Computed values

| Crystal | System | Theory | Remark | Result |
|---|---|---|---|---|
| amorphous In-Zn oxide (In:Zn = 5:1) | Zn atom (bonded to 4 O; 3.15 Å from the defect) at an O vacancy holding one H (charge +1; as H on metal; the missing O was bonded to 4 In and 1 Zn; nearest metals Zn at 1.9 Å, In at 2.4 Å, In at 2.6 Å, In at 2.8 Å and In at 2.8 Å) | LAK on r²SCAN geometries | such values missed their lab check; a learned potential made the glass | quadrupole coupling C_Q of ⁶⁷Zn -22.1 MHz |
| H2S adsorbed on graphite(0001) | coverage 0.77 per nm², intact | RPBE-D3//r²SCAN+rVV10 | not checked against measurements | adsorption energy (negative if bound) -0.19 eV |